niobium nitride (NbN) (P-6m2), zinc incorporated on the nitrogen sublattice | RPBE on r2SCAN geometries (remark: not checked against measurements) | solution energy (against bulk Zn and N2): 7.84 eV